First-principles data

At the N12 level, Cu6FeMnSc8 (space group Fmmm) (remark: doubtful: it includes the strain energy of another functional's geometry) shows a ΔE_mix vs. Pmmm Sc4FeCu3 and Pmmm Sc4MnCu3 of 13.34 meV/atom.